ordered In0.5Ga0.5P0.5As0.5 (P3m1, trigonal), silicon at the gallium position (next to 4 As), substitution level 1/9 / MACE-MPA-0 (machine-learned potential) / energy of substitution 0.85 eV
orthorhombic germanium monosulfide, iodine at the sulfur position, substitution level 1/16 / rVV10 / energy of substitution 1.12 eV
MoAl5 (C2/c), Sn substituting for Al (next to 10 Al and 2 Mo), 1 in 30 / PET-MAD-S 1.6 (machine-learned potential) / energy of substitution 1.42 eV
ordered MgSn0.5Si0.5O3 (R3, rhombohedral), boron at the silicon position, substitution level 1/4 / DFT (PBE) / energy of substitution 3.85 eV
NbRu2Al (Fm-3m), Zn substituting for Al, 1 in 8 / r2SCAN meta-GGA / energy of substitution 1.54 eV
antimony sulfide (R-3m, rhombohedral), iodine at the sulfur position (3-fold site), substitution level 1/21 / r2SCAN+D3(BJ) (remark: doubtful: it includes the strain energy of another functional's geometry) / energy of substitution 0.39 eV
GeSb2SnTe5 (Cm, monoclinic), arsenic at the tellurium position (site 2 of 5), substitution level 1/20 / DFT (PBE) / energy of substitution 0.92 eV
CuAu-ordered AlGaN2 (P-4m2), Si substituting for N, 1 in 16 / PET-OMat-S (machine-learned potential) / energy of substitution 6.36 eV